Computed values

- an As vacancy near the interface of Al2O3 on In0.5Ga0.5As(110), 7.1 Å into the In0.5Ga0.5As from interface 1, the upper (110) face of In0.5Ga0.5As against Al2O3, at a site bonded to 2 Ga + 2 In: HISS (remark: one site in one model; a metastable level in HSE06; the same calculation in HSE06 missed its lab check) E(0/-1) − EV, with EV of In0.5Ga0.5As 0.70 eV